[r²SCAN+D3(BJ)+SOC] ZnBeGe2N4 (No. 82): average electron effective mass = 0.26 m0
[r2SCAN] ZnRh2Ge (No. 225): electronic DOS in a window of about ±0.2 eV centered on the Fermi energy = 0.469 states/eV per atom, average Fermi velocity = 4.244 10⁵ m/s, ħω_p (directional average) = 5.142 eV, direction-averaged ρλ = 13.85 10⁻¹⁶ Ω m²
[r2SCAN] AgYSr2Se4 (No. 10): hole eff. mass (directional harmonic avg.) = 0.536 m0, ω_max(Γ) of the simulation cell = 194.6 cm^-1
[r2SCAN] MnP-type PdSi (No. 62), biaxially strained by -1% in the (001) plane: lowest ω_opt(Γ) (< 0 if imaginary) = 92.54 cm^-1